ZnSe2 (Fm-3m)
functional: OFR2
D(E) averaged from about 0.2 eV below to about 0.2 eV above E_F: 0.576 states/eV per atom
mean carrier speed at the Fermi energy: 8.924 10⁵ m/s